Simulation summary

In2PAs (space group P-4m2) was studied in DFT (LDA), where its atomic volume equals 26.2 A^3/atom.

Within PBE+D3(BJ), WMoSSe3 (space group P3m1) is found to have an atomic volume of 19.1 A^3/atom.